1. C–O bond scission in adsorbed CO on NiSi₂(111) (Si-terminated) with 15.6 extra Si atoms per nm², surface cell area 1.15 nm²: optB88-vdW//rev-vdW-DF2 (remark: the same calculation in rev-vdW-DF2 missed its lab check on clean surfaces' barriers; the barrier may be too high, as the path starts above the reactants' lowest state; the surface itself rearranges; it binds differently on the clean surface) change in transition-state energy from the clean surface, with both energies relative to the gas -0.50 eV